PET-OMat-S (machine-learned potential) predicts that neutral C in an interstitial position (Cᵢ) in Ca₂HfPt₄Ga₃ (P4̄m2) (30-atom host supercell, chemical potentials taken from the elemental phases) has a defect formation enthalpy ΔHf of 1.45 eV.
HSE06 hybrid DFT gives neutral antisite Sb on the Se sublattice (SbSe) (site 1 of 4) in TlSbSe₂ (P1) (32-atom host supercell, chemical potentials taken from the elemental phases) (remark: doubtful: it includes the strain energy of another functional's geometry) a defect formation enthalpy ΔHf of 1.61 eV.
MACE-MPA-0 (machine-learned potential) gives a neutral native Fe interstitial (Feᵢ) in FeSb₄ (C222₁) (Fe-rich limit, 30-atom supercell) a defect formation enthalpy ΔHf of 0.65 eV.
DFT (PBEsol) predicts that neutral antisite Zn on the Sn sublattice (ZnSn) in La₂Zn₅Sn (P2₁/m) (32-atom host supercell, chemical potentials taken from the elemental phases) has a defect formation enthalpy ΔHf of 1.28 eV.
HSE06 hybrid DFT predicts that a neutral B vacancy (site 6 of 8) in Fe5Co3B8 (Pm) (32-atom cell, from the pure elements) (remark: doubtful: it includes the strain energy of another functional's geometry) has a defect formation enthalpy ΔHf of 0.82 eV.
r2SCAN+SOC gives neutral antisite In on the La sublattice (InLa) in LaAuIn₅ (P4/mmm) (28-atom host supercell, chemical potentials taken from the elemental phases) (remark: doubtful: it includes the strain energy of another functional's geometry) a defect formation enthalpy ΔHf of 2.86 eV.
rev-vdW-DF2 predicts that a neutral Ge vacancy (VGe) (next to 3 Hf and 6 Ti) in HfTiGe (P31m) (27-atom host supercell, chemical potentials taken from the elemental phases) (remark: doubtful: it includes the strain energy of another functional's geometry) has a defect formation enthalpy ΔHf of 3.33 eV.
DFT-LDA predicts that a neutral Zr vacancy (site 2 of 2) in Zr6C3O2 (C2/m) (33-atom cell, from the pure elements) (remark: doubtful: it includes the strain energy of another functional's geometry) has a defect formation enthalpy ΔHf of 4.68 eV.
SevenNet-l3i5 (machine-learned potential) gives a neutral Ru vacancy (VRu) (site 2 of 2) in BiRu₂AlO₆ (R3) (40-atom host supercell, chemical potentials taken from the elemental phases) a defect formation enthalpy ΔHf of -1.40 eV.
optB88-vdW gives a neutral Mg vacancy (VMg) in CaMgAu₂ (P4/mmm) (32-atom host supercell, chemical potentials taken from the elemental phases) (remark: doubtful: it includes the strain energy of another functional's geometry) a defect formation enthalpy ΔHf of 1.50 eV.
DFT-LDA gives neutral antisite Ge on the Ta sublattice (GeTa) (14-fold site) in Hf₂Ta₃Ge₄ (P2₁/c) (36-atom host supercell, chemical potentials taken from the elemental phases) (remark: doubtful: it includes the strain energy of another functional's geometry) a defect formation enthalpy ΔHf of 3.51 eV.
rVV10 predicts that a neutral vanadium vacancy (Vac_V) (next to 6 S) in W₂V₂S₅Se₃ (P3m1) (36-atom host supercell, chemical potentials taken from the elemental phases) has a defect formation enthalpy ΔHf of 4.68 eV.
r2SCAN meta-GGA gives a neutral Cu vacancy in CaCu2Zn3 (P6/mmm) (36-atom cell, from the pure elements) a defect formation enthalpy ΔHf of 0.77 eV.
r2SCAN meta-GGA predicts that a neutral Ga vacancy (VGa) (site 3 of 5) in Sc₃ZrGa₁₂ (P4/mmm) (32-atom host supercell, chemical potentials taken from the elemental phases) has a defect formation enthalpy ΔHf of 0.60 eV.
mBEEF gives a neutral Sb-on-Rh antisite (11-fold site) in SrRh6SbAs3 (P-6m2) (33-atom cell, from the pure elements) (remark: doubtful: it includes the strain energy of another functional's geometry) a defect formation enthalpy ΔHf of 2.55 eV.
r2SCAN+D3(BJ) predicts that a neutral Mo vacancy (VMo) in NbMoN₂ (Pmma) (32-atom host supercell, chemical potentials taken from the elemental phases) (remark: doubtful: it includes the strain energy of another functional's geometry) has a defect formation enthalpy ΔHf of 1.59 eV.